{"compound": "SiO₂ on (001) silicon (model 4)", "system": "Si dangling bond (backed by three Si, a model of the Pb1 centre) near the interface, 0.8 Å into the Si from interface 2", "method": "HSE06", "remark": "one site in one model; this method failed its lab check", "effective correlation energy U_eff at charge state 0 [eV]": 1.09}
{"compound": "single N-for-O substitution in an amorphous oxide with cation composition In:Ga:Zn = 1:3:2", "system": "at an O site originally bonded to Ga at 1.85 Å, Ga at 1.87 Å, Ga at 1.89 Å", "method": "r2SCAN", "remark": "a learned potential made the glass; not checked against measurements, and a related check on crystals missed; a single hole may be bound too weakly; one site in one model", "effective correlation energy U_eff [eV]": 0.30}